Simulation summary

With PET-OMat-S (machine-learned potential), we obtain for W₃GaAl₃Ge₂ (C2, monoclinic) a lowest optical phonon at the zone centre (negative if imaginary) of 60.15 cm⁻¹.

With DFT (PBEsol), we obtain for Y5CuTe4 (I4/m) a lowest optical phonon at the zone centre (negative if imaginary) of 56.89 cm⁻¹.

Calculations on Zr₁₀Ga₆N (P3̄1m, trigonal) with MACE-MPA-0 (machine-learned potential) yield a lowest optical phonon at the zone centre (negative if imaginary) of -41.70 cm⁻¹.

With DFT (PBEsol), we obtain for AgCuAl₃ (P3̄m1, trigonal) a lowest optical phonon at the zone centre (negative if imaginary) of 59.77 cm⁻¹.